| Compound | System | Method | r(Mo–C) of the scissile bond [Å] | Molybdenum-carbon bond order from Mayer analysis for the bond that the reaction breaks | r(Al–Cl) of the scissile bond [Å] | Aluminum-chlorine bond order from Mayer analysis for the bond that the reaction breaks | Mo–Cl distance (bond formed in the reaction) [Å] | MBO(Mo–Cl) for the bond formed during the reaction |
|---|---|---|---|---|---|---|---|---|
| transition state of the gas-phase ligand exchange MoCp2Cl2 + AlCl3 → MoCpCl3 + AlCpCl2 | triplet path, step 1 of 2 | ωB97X-D3(BJ) | 2.30 | 1.09 | 2.12 | 1.09 | 3.56 | 0.09 |